According to PBEsol on HSE06 geometries, an O vacancy (charge +2; 1.7 Å into the amorphous SiO2 from the interface; nearest its centre are H at 0.9 Å, Si at 1.7 Å and O at 2.3 Å) in a stack of SiO2 film on (11-20)-oriented 4H-SiC (remark: atoms' shifts narrowly missed their lab check; one small model of the interface; a bond of the stack has broken) has an initial-state Si 2p binding energy shift due to the defect, for a single atom 1.7 Å from the defect centre of 0.55 eV, an initial-state O 1s binding energy shift due to the defect, for a single atom 2.3 Å from the defect centre of 1.22 eV, an initial-state Si 2p binding energy shift due to the defect, for a single atom 2.5 Å from the defect centre of 1.90 eV, an initial-state C 1s binding energy shift due to the defect, for a single atom 2.6 Å from the defect centre of 1.61 eV, an initial-state O 1s binding energy shift due to the defect, for a single atom 2.6 Å from the defect centre of 1.37 eV and an initial-state O 1s binding energy shift due to the defect, for a single atom 2.7 Å from the defect centre of 1.36 eV.